PbCs2Se2S in C2/m
functional: r²SCAN+rVV10
cell volume per atom: 39.0 Å^3/atom